Simulation summary

Compound & Symmetry & Case & Method & Remark & Net moment [μB/atom] \\
\hline
Fe$_2$PtPdNi$_8$ & Pm, No. 6 & - & DFT (LDA) & - & 0.9 \\
Co3Pt2Ni3 & Pm & - & LAK & - & 1.1 \\
Fe$_2$CoPt & P4mm, No. 99 & - & revTPSS & - & 1.9 \\
Mn$_3$GaN & Pm$\bar{3}$m, No. 221 & - & LAK & - & 2.3 \\
BaSrFeBiO$_6$ & F$\bar{4}$3m, No. 216 & +1% axial strain along [110] at fixed cross-section & DFT-PBEsol & not the ground state & 0.3 \\
WCo$_3$PtNi$_3$ & P$\bar{4}$m2, No. 115 & +2% axial strain along [110] at fixed cross-section & DFT (r2SCAN) & - & 0.6 \\
CdSn$_3$Cu$_2$O$_6$ & P4mm, No. 99 & - & rev-vdW-DF2 & - & 0.0 \\
rutile NiF$_2$ & P4$_2$/mnm, No. 136 & (001) plane strained biaxially by -1.6% & hybrid DFT (HSE06) & - & 0.0 \\